Calculated properties

| Crystal | Space group | Case | Functional | Remark | ΔE_sub [eV] |
|---|---|---|---|---|---|
| Bi2 Ge3 Te6 | Cm | Sb at the Te position (SbTe) (site 4 of 6), substituted fraction x = 1/18 | LDA | doubtful: it includes the strain energy of another functional's geometry | 0.28 |
| Ag1 Co1 F4 | P2/m | Rh at the Co position (RhCo), substituted fraction x = 1/4 | HSE06 | doubtful: it includes the strain energy of another functional's geometry | 1.97 |
| Ir2 O7 Y2 | Fd-3m | N at the O position (NO) (next to 2 Ir), substituted fraction x = 1/28 | r²SCAN | - | 2.65 |
| Al5 Fe2 Ti1 | I4/mmm | Ga at the Al position (GaAl) (13-fold site), substituted fraction x = 1/20 | MACE-MPA-0 (machine-learned potential) | doubtful: it relaxed to a cell whose proportions differ from the given one's by over 8% | 0.31 |
| In3 Sc12 Ti1 | P4/mmm | Mg at the In position (MgIn) (site 1 of 2), substituted fraction x = 1/6 | PBEsol | - | 1.39 |
| 1T-HfTe2 | P-3m1 | Mg substituting for Hf, 1 in 9 | PET-OMAD-S (machine-learned potential) | doubtful: it includes the strain energy of another functional's geometry | 1.36 |
| Nb2 O11 Sr1 V2 | Cm | Ta at the vanadium position (Ta_V) (site 1 of 2), substituted fraction x = 1/4 | optB88-vdW | doubtful: it includes the strain energy of another functional's geometry | -0.85 |
| Ge1 Pd5 | C2/m | Pt at the Pd position (PtPd) (next to 2 Ge and 9 Pd), substituted fraction x = 1/30 | PET-MAD-S 1.6 (machine-learned potential) | - | 0.10 |